DFT-PBEsol gives GaMnNi2 in I4/mmm (at a pressure of 10 GPa) a net magnetization of 0.99 μB/atom. Experimentally, GaMnNi2 (Fm-3m) at ambient pressure has a saturation moment per atom of 1 μB (bulk samples).
SCAN0 gives GdSbSO2 in Cm a net magnetization of 1.40 μB/atom.
DFT-r2SCAN gives Co2GaNi2Sb in P-6m2 (lattice parameters set to Co2Au2GaSb values) a net magnetization of 0.52 μB/atom.
MS-PBEl gives CoNi2RhRu2 in Cm (at a pressure of 8 GPa) a net magnetization of 0.45 μB/atom.